| crystal | case | method | remark | result |
|---|---|---|---|---|
| pair of neutral I and Ba atoms in vacuum | lowest state found, referenced to the free atoms | scalar-relativistic LDA | not checked against measurements | interatomic potential energy U(r) at r = 2.4 Å -1.495 eV; interatomic potential energy U(r) at r = 2.6 Å -3.148 eV |
| pair of neutral Li and Cs atoms in vacuum | lowest state found, referenced to the free atoms | scalar-relativistic LDA | not checked against measurements | interatomic potential energy U(r) at r = 0.8 Å 98.60 eV; interatomic potential energy U(r) at r = 0.9 Å 67.14 eV; interatomic potential energy U(r) at r = 1 Å 47.16 eV; interatomic potential energy U(r) at r = 1.1 Å 33.72 eV; interatomic potential energy U(r) at r = 1.2 Å 24.23 eV; interatomic potential energy U(r) at r = 1.3 Å 17.39 eV |